At the BEEF-vdW level, LuSe [P63/mmc] (remark: doubtful: it includes the strain energy of another functional's geometry) shows an enthalpy of formation of -1.48 eV per atom.